Computed values

compound & symmetry & system & method & remark & segregation energy at the site closest to the fault plane (negative = bound) [eV] \\
\hline
Os & P6_3/mmc & Cu solute atom at an Os lattice site near the I2 SF on (0001) & PBEsol on r2SCAN geometries & not checked against measurements; the reference site may not be converged & -0.418 \\